Calculated properties

Task: estimate the r2SCAN+U+rVV10 result for Cr3SCl7 (P3m1).
Answer: hole mass (in the ab plane) 6.9 m_e and hole mass (along c) 20 m_e

Task: estimate the r2SCAN+rVV10 result for rhombohedral Rb3SeTe3V (R3m, no. 160).
Answer: hole mass (in the ab plane) 0.68 m_e and hole mass (along c) 2.2 m_e

Task: estimate the r2SCAN+rVV10 result for triclinic HgIn2Se2Te2 (P1, no. 1).
Answer: hole mass (at 9° from [1−11]) 0.21 m_e, hole mass (at 15° from a) 0.85 m_e and hole mass (at 21° from the normal to the ac plane) 2.8 m_e

Q: What does DFT (r2SCAN) give for triclinic B2O5Sn2 (P1, no. 1)?
A: The hole mass (at 16° from the normal to the ac plane) is 3.5 m_e, the hole mass (at 6° from [10−1]) is 5.3 m_e and the hole mass (at 12° from [111]) is 14 m_e.

Q: What does DFT (r2SCAN) give for tetragonal Be2K2Na4O5 (P42/mnm, no. 136)?
A: The hole mass (in the ab plane) is 6.6 m_e and the hole mass (along c) is 33 m_e.

Task: estimate the r2SCAN+rVV10 result for CsGeIBr2 (P4/mmm).
Answer: hole mass (in the ab plane) 0.074 m_e and hole mass (along c) 0.037 m_e

Task: estimate the r2SCAN+rVV10 result for triclinic C18H18O2 (P-1, no. 2).
Answer: hole mass (at 24° from the normal to the bc plane) 3.8 m_e and hole mass (at 20° from c) 5.8 m_e

Task: estimate the r2SCAN+rVV10 result for La5AgTe8 (I-4).
Answer: hole mass (in the ab plane) 0.94 m_e and hole mass (along c) 4.3 m_e

Q: What does r2SCAN+rVV10 give for monoclinic C24H28O11S2 (C2, no. 5)?
A: The hole mass (along b) is 26 m_e and the hole mass (at 11° from [101]) is 31 m_e.

Task: estimate the DFT (r2SCAN) result for ferroelectric Bi2Nb2O9Pb.
Answer: hole mass (along c) 0.97 m_e and hole mass (along b) 1.2 m_e

Q: What does DFT (r2SCAN) give for rhombohedral BiNa4S8Tb3 (R-3m, no. 166)?
A: The hole mass (in the ab plane) is 0.94 m_e and the hole mass (along c) is 3.9 m_e.

Q: What does DFT (r2SCAN) give for tetragonal Ag2CeLaO2Te2 (P4mm, no. 99)?
A: The hole mass (in the ab plane) is 49 m_e.

Q: What does r2SCAN+rVV10 give for ZrSe2 (P63/mmc)?
A: The hole mass (in the ab plane) is 1.9 m_e and the hole mass (along c) is 0.16 m_e.

Q: What does r2SCAN+rVV10 give for orthorhombic AlPS4 (I222, no. 23)?
A: The hole mass (along b) is 1.5 m_e, the hole mass (along a) is 1.7 m_e and the hole mass (along c) is 4.0 m_e.

Task: estimate the r2SCAN+U result for monoclinic Cs2H4O20P6U3 (C2/m, no. 12).
Answer: hole mass (along b) 37 m_e

Task: estimate the r2SCAN+rVV10 result for TlNpI6 (C2/m).
Answer: hole mass (at 5° from [101]) 0.77 m_e, hole mass (at 8° from [10−1]) 1.6 m_e and hole mass (along b) 2.0 m_e

Task: estimate the r2SCAN+rVV10 result for hexagonal CoK6S4 (P63mc, no. 186).
Answer: hole mass (along c) 8.4 m_e

Q: What does DFT (r2SCAN) give for monoclinic ErFMoO4 (P21/c, no. 14)?
A: The hole mass (at 20° from [101]) is 2.1 m_e, the hole mass (along b) is 2.7 m_e and the hole mass (at 5° from [10−1]) is 22 m_e.

Task: estimate the DFT (r2SCAN) result for tetragonal C4MnN6 (P42/mnm, no. 136).
Answer: hole mass (along c) 2.8 m_e

Task: estimate the r2SCAN+rVV10 result for rhombohedral AgI3Tl2 (R-3, no. 148).
Answer: hole mass (in the ab plane) 1.5 m_e and hole mass (along c) 1.1 m_e

Task: estimate the r2SCAN+rVV10 result for LiI·2H2O (P-1).
Answer: hole mass (at 11° from [1−11]) 3.0 m_e, hole mass (at 23° from [10−1]) 5.2 m_e and hole mass (at 11° from b) 18 m_e

Q: What does r2SCAN+rVV10 give for monoclinic BrH2O2Tb (P21/m, no. 11)?
A: The hole mass (at 3° from a) is 0.62 m_e, the hole mass (along b) is 2.8 m_e and the hole mass (at 3° from the normal to the ab plane) is 9.4 m_e.

Task: estimate the DFT (r2SCAN) result for monoclinic Ca2P2S6 (P21/c, no. 14).
Answer: hole mass (at 13° from c) 1.6 m_e, hole mass (at 13° from the normal to the bc plane) 2.3 m_e and hole mass (along b) 5.0 m_e

Task: estimate the r2SCAN+rVV10 result for tetragonal CdCl4Sr (I41/a, no. 88).
Answer: hole mass (in the ab plane) 4.4 m_e and hole mass (along c) 13 m_e